Computed values

Within r2SCAN+rVV10, an unsupported (110) nanosheet comprising 6 cationic layers of t-Hf<sub>0.5</sub>Zr<sub>0.5</sub>O<sub>2</sub> (P42/nmc) (indexed on a 3.6 × 3.6 × 5.2 Å cell, Hf and Zr in alternate planes, with 1 × (3 O replaced by 2 N) on each face per 26 Å² cell) (remark: not checked against measurements; the film left that phase as it relaxed, and what it became depends on the search) is found to have an average net cation charge from Bader analysis in cation layer 1, counted from the termination with the higher vacuum level of 2.47 e, an average net cation charge from Bader analysis in cation layer 2, counted from the termination with the higher vacuum level of 2.57 e, an average net cation charge from Bader analysis in cation layer 3, counted from the termination with the higher vacuum level of 2.67 e, an average net cation charge from Bader analysis in cation layer 4, counted from the termination with the higher vacuum level of 2.67 e, an average net cation charge from Bader analysis in cation layer 5, counted from the termination with the higher vacuum level of 2.57 e and an average net cation charge from Bader analysis in cation layer 6, counted from the termination with the higher vacuum level of 2.47 e.